HfZr2Pd4As4 [Pm]; r2SCAN; stiffness matrix element C11: 175 GPa; stiffness matrix element C12: 101 GPa; stiffness matrix element C13: 88.8 GPa; stiffness matrix element C22: 202 GPa; stiffness matrix element C23: 111 GPa; stiffness matrix element C33: 242 GPa
α-VO4Te; r2SCAN+U; stiffness matrix element C46: 5.7 GPa